{"compound": "alpha-quartz SiO2", "space_group": "P3221", "system": "P on Si's site next to P on Si's site, charge +1, spin 1/2, about C1 symmetry, nucleus: O with 2 P at 1.50 to 1.93 Å, 1.93 Å from the atom with the most spin", "method": "HSE", "remark": "this charge is never the stable one", "PAW-sphere p spin population of the atom [electrons]": 0.117}
{"compound": "beta-Si₃N₄", "system": "V_N–Hᵢ complex, charge -1, spin 1/2, on the N site with 3 Si at a mean 1.74 Å, about C1 symmetry, nucleus: N with 3 Si at 1.73 to 1.77 Å, 1.77 Å from the atom with the most spin", "method": "HSE", "remark": "this charge is never the stable one", "PAW-sphere p spin population of the atom [electrons]": 0.030}
{"compound": "m-HfO₂", "system": "Mg_Hf center, charge -1, spin 1/2, about C1 symmetry, nucleus: O with 2 Hf at 1.98 to 2.06 Å and 1 Mg at 2.02 Å, 2.78 Å from the atom with the most spin", "method": "HSE", "remark": "this charge is never the stable one", "PAW-sphere p spin population of the atom [electrons]": 0.019}